Simulation summary

According to r2SCAN, monoclinic Nb2RuMo (space group C2/m, No. 12) has a mean distance between the ruthenium site and the 8 closest atoms of 2.760 Å.